DFT results

At the r²SCAN+rVV10 level, a neutral Mg vacancy in Mg₂NiIn₈ (P4/mmm, tetragonal) (33-site supercell, all Δμ = 0 relative to the elemental phases) (remark: doubtful: it includes the strain energy of another functional's geometry) shows a formation energy of 0.28 eV. According to hybrid DFT (HSE06), a (001) film of Ta2Rh2In (about 8 Å thick (on the ordered crystal's own axes), with Mo for the outermost Ta) has a calculated band gap of 0.00 eV.